DFT results

| compound | theory | Sc-H bond length within the adsorbate [Å] |
|---|---|---|
| ScHBr2(ads) on Al3Sc(111) with Al/Sc termination | rev-vdW-DF2 | 2.06 |